DFT results

DFT-PBEsol run on Fe4Co3 (I4/mmm), neutral Fe vacancy (next to 4 Co and 4 Fe), 35-atom cell finished: average outward movement of the atoms coordinating the defect site = -0.058 Å, largest host-atom relaxation distance = 0.076 Å
optB88-vdW run on monoclinic C4 Si3 Ti1 (#8), (0 1 0)-oriented surface, 7.8 Å thick finished: valence band maximum below the vacuum level = 4.9 eV
DFT (LDA) run on MgRhPdGa (F-43m), neutral Rh vacancy, 32-atom cell, from the pure elements finished: E_form = 1.1 eV
DFT (LDA) run on tetragonal In8 Zn1 (#139) (remark: doubtful) finished: DOS within ~0.2 eV of EF = 0.406 states/eV per atom